Al8NiPt3Ru4 (space group I4/mmm) / r²SCAN / D(E) averaged from about 0.4 eV below to about 0.4 eV above EF: 0.191 states/eV per atom
Cd2GeP4Sn (space group Aem2) / SG4 / volume per atom: 24 A^3/atom
AsCuOPt (space group P4/nmm) / PET-OMAD-S (machine-learned potential) / volume per atom: 17 A^3/atom
C11H15CuCl2N2O2 (space group P1), 4 GPa / HSE06+D3(BJ) (remark: doubtful) / harmonic average of the effective mass of holes over crystal directions: 3.349 m_0